First-principles data

At the r²SCAN+rVV10 level, a (20-1)-oriented surface of NbCrS₅ (space group P2₁/m) (S-terminated, with Cr, 2 S (out of NbS₂), S, S, Nb (out of NbS₂) and Cr beneath and, on the other side, terminated by 2 S (out of NbS₂), with Nb (out of NbS₂), S, S, S and Cr beneath) shows a mean specific surface energy of 0.46 J m⁻² and a mean tensile surface stress τ (in-plane average) of 0.5 N/m.
At the r2SCAN meta-GGA level, the (100) surface of Ba4YPt3O12 (space group C2/m) (ending in BaO over 2 O and, on the other side, ending in Ba over O) shows a mean specific surface energy of 0.92 J m⁻² and a mean tensile surface stress τ (in-plane average) of 0.5 N/m.
At the r2SCAN meta-GGA level, a (10-10)-oriented surface of Sn₇Mg₁₂Ba₂ (space group P-3) (Mg-terminated, with MgSn beneath and, on the other side, Mg-terminated, with Sn and Ba beneath) shows a mean specific surface energy of 0.61 J m⁻² and a mean tensile surface stress τ (in-plane average) of 0.4 N/m.
According to r2SCAN meta-GGA, a (10-10)-oriented surface of Ba₁₂Cl₅F₁₉ (space group P-62m) (F-terminated, with BaF beneath and, on the other side, Cl-terminated, with Ba beneath) has a mean specific surface energy of 0.47 J m⁻², an occupied surface-state energy relative to the VBM of 0.51 eV and a mean tensile surface stress τ (in-plane average) of 0.2 N/m.
According to r2SCAN meta-GGA, a (010)-oriented surface of In₃Ca₈ (space group P-1) (In-terminated, with 2 Ca beneath and, on the other side, Ca-terminated, with Ca₂In beneath) has a mean specific surface energy of 0.68 J m⁻² and a mean tensile surface stress τ (in-plane average) of 0.3 N/m.
At the r2SCAN meta-GGA level, the (110) surface of Cu3PSe3S (space group Cm) (ending in half a plane of Cu over Se, Cu and S and, on the other side, ending in half a plane of Cu over Se) shows a mean specific surface energy of 0.33 J m⁻² and a mean tensile surface stress τ (in-plane average) of -0.2 N/m.
According to r2SCAN meta-GGA, a (10-11)-oriented surface of MgCaBaF₆ (space group P-31c) (F-terminated, with BaF (out of BaF₂) and Mg beneath and, on the other side, terminated by F (out of BaF₂), with Mg and F beneath) has a mean specific surface energy of 0.60 J m⁻², an occupied surface-state energy relative to the VBM of 0.51 eV, a surface LUMO depth below the bulk conduction band minimum of 0.18 eV and a mean tensile surface stress τ (in-plane average) of 0.1 N/m.
According to r2SCAN meta-GGA, a (100)-oriented surface of InY₃O (space group Pm-3m) (YIn-terminated, with Y₂O beneath and, on the other side, Y₂O-terminated, with YIn beneath) has a mean specific surface energy of 1.04 J m⁻² and a mean tensile surface stress τ (in-plane average) of 1.9 N/m.